crystal & symmetry & functional & theoretical band gap [eV] \\
\hline
ordered Ge₀.₂₅Si₀.₇₅O₂ & C2/m, monoclinic & HSE06@PBE & 5.5 \\